According to TASK, O interstitial near the amorphous Al2O3/amorphous InGa3Zn2O8 interface (2.2 Å into the amorphous InGa3Zn2O8 layer from interface #1, charge-+2 geometry bonded to 1 Al + 1 In + 1 Zn, charge--2 geometry bonded to 2 Al + 1 Ga + 1 Zn) (remark: one site in one model; shallow levels aren't counted; the defect moves or rebonds away from this site; its depth differs with its charge) has a preferred charge state for a Fermi level at the valence band top of amorphous InGa3Zn2O8 of 2 e and a stable defect charge for the Fermi level at the bottom of the conduction band of amorphous InGa3Zn2O8 of -2 e.